Task: estimate the LAK on r2SCAN geometries result for an O atom (bonded to 2 In and 2 Zn; 3.94 Å from the defect) at interstitial H (charge -1; as a hydroxyl; nearest metals Zn at 2.4 Å, Zn at 2.5 Å, In at 2.9 Å, Zn at 3.0 Å and In at 3.1 Å) in amorphous indium zinc oxide with an atomic In:Zn ratio of 1:2 (remark: such values missed their lab check; a learned potential made the glass; it may ionize in a larger cell; metals trap two of the electrons, and in HSE06 such forms are almost never as stable as charge +1; includes a lasting rearrangement of the glass).
Answer: ¹⁷O NMR quadrupolar coupling parameter C_Q 2.37 MHz